With HSE06, we obtain for SrGe₂S₅ in #8 a calculated Eg of 3.34 eV.

Calculations on CuAuI4 in P42/m with HSE06 yield a calculated Eg of 1.20 eV.

Calculations on BiMg2O2(PO4) in Cmcm with HSEsol yield a calculated Eg of 5.04 eV.

With HSE06, we obtain for TaO₂I in #63 a calculated Eg of 1.53 eV.

Calculations on Bi₂Ge₂Te₅ in #156 with vdW-DF-cx yield a calculated Eg of 0.20 eV.

Calculations on CaO₂ in #15 with an optimally tuned hybrid yield a calculated Eg of 7.26 eV.

With r2SCAN, we obtain for Fe₃Ti₂O₈ in #12 a calculated Eg of 0.62 eV.

Calculations on rock-salt YAs with HSE06 yield a calculated Eg of 0.00 eV.

With HSE06, we obtain for Cs₃LiPb₅ in #107 a calculated Eg of 0.98 eV.

Calculations on MnHfO₃ in #62 with HSE06 yield a calculated Eg of 4.86 eV.

With HSE06, we obtain for Tl2AgSbSe3 in P213 a calculated Eg of 1.48 eV.

With HSE06, we obtain for YBi₂O₃Cl₃ in #11 a calculated Eg of 4.27 eV.

Calculations on Ni₃Sc₂O₆ in #12 with r²SCAN+U yield a calculated Eg of 3.76 eV.

With PBE, we obtain for Sc₄Ti₂GeSi₃ in #38 a calculated Eg of 0.00 eV.

With r2SCAN, we obtain for Lu2Ir3B6 in Cmmm a calculated Eg of 0.00 eV.

With HSE06, we obtain for AgSbP₂ in #122 a calculated Eg of 0.29 eV.